First-principles data

crystal	space group	case	functional	result
GaIr	R-3m, No. 166	-	MS0	electronic density of states near the Fermi level (within about 0.2 eV) 0.554 states/eV per atom; avg. Fermi velocity vF 6.821 10⁵ m/s; energy difference ΔE with respect to the Pnma phase 24.32 meV/atom
Al2ScY5O2	Amm2, No. 38	-	DFT (LDA)	electronic density of states near the Fermi level (within about 0.2 eV) 0.736 states/eV per atom
AlZnV4C2	P-6m2, No. 187	+1% uniaxial strain along [1-100]	DFT-r2SCAN	electronic density of states near the Fermi level (within about 0.2 eV) 0.588 states/eV per atom; strain energy 1.051 meV/atom; uniaxial stress σ (positive in tension) 2.992 GPa
CuCo3Nb2	R-3m, No. 166	-	revTPSS	electronic density of states near the Fermi level (within about 0.2 eV) 1.356 states/eV per atom
PdCuNa2K2S4	Cm, No. 8	-	r²SCAN+D3(BJ)	electronic density of states near the Fermi level (within about 0.2 eV) 0.269 states/eV per atom
ordered Pd4Te0.5Se0.5	C2, No. 5	-	DFT-HSE06	electronic density of states near the Fermi level (within about 0.2 eV) 0.481 states/eV per atom
Sr2Zn3Ga4Pb	P-4m2	-	DFT-PBEsol	electronic density of states near the Fermi level (within about 0.2 eV) 0.334 states/eV per atom
MgHf4N2Se	P-6m2, No. 187	-	MS0	electronic density of states near the Fermi level (within about 0.2 eV) 0.391 states/eV per atom